DFT results

- Hf2Ni3Cu4 (C2/m, no. 12), (001)-oriented surface, 6.0 Å thick film: r²SCAN+rVV10 vacuum work function 4.9 eV
- Mg2CuNiGe2, (010) slab, thickness ≈ 12 Å, indexed as {001} in the underlying tetragonal cell: mBEEF vacuum work function 3.8 eV